First-principles data

[r²SCAN] SmRhBi (Pnma): N(E_F) = 0.55 per eV per atom
[r²SCAN] ordered Ba0.5Sr0.5Al (Amm2, orthorhombic): N(E_F) = 0.97 per eV per atom
[r²SCAN] intermetallic Zn5Al (Cmmm, orthorhombic): N(E_F) = 0.30 per eV per atom
[r²SCAN] MgIrIn (Fddd): N(E_F) = 0.37 per eV per atom
[r²SCAN] intermetallic CaMg11Al (C2/m, monoclinic): N(E_F) = 0.39 per eV per atom
[r²SCAN+rVV10] gold hafnium telluride Au2HfTe3 (P2_1/m, monoclinic): N(E_F) = 0.12 per eV per atom
[r²SCAN] intermetallic Sc4PtAg2In (R-3m, rhombohedral): N(E_F) = 0.73 per eV per atom
[r²SCAN] intermetallic Ag3Ga6Al (P-3m1, trigonal): N(E_F) = 0.27 per eV per atom